Computed values

1. tetragonal TaP (tantalum phosphide) (I41md, no. 109), cleavage along the (100) plane, NbAs-type structure, a cut that shares one atomic plane's atoms between the two sides, with P outermost on one side and Ta and P on the other: RPBE on rescaled r2SCAN geometries (remark: not checked against measurements) rigid W_sep (both faces together, unrelaxed) 5.50 J m-2, maximum traction under rigid separation (estimated at the r2SCAN peak-traction opening) 38.6 GPa
2. a-InGaZnO4 model prepared by cooling at 3 K/ps, random atom, in the absence of defects: HSE06 ΔSCF on r2SCAN geometries (remark: not checked against measurements; a learned potential made the glass) site-averaged O 1s CLS (64 sites, site BE minus mean O BE in the defect-free film) 0.01 eV, ΔBE(O 1s) relative to the O mean in the defect-free film (min of 64 sites) -0.84 eV, shift in O 1s core-electron binding energy (ΔCEBE) from the O average of the film without defects, maximum of 64 sites 0.99 eV, O 1s ΔBE spread (1σ over 64 sites) 0.43 eV, chemical shift of the O 1s binding energy with respect to its average in the defect-free film, averaged over the 8 O atoms bound to 2 Ga and 1 Zn 0.27 eV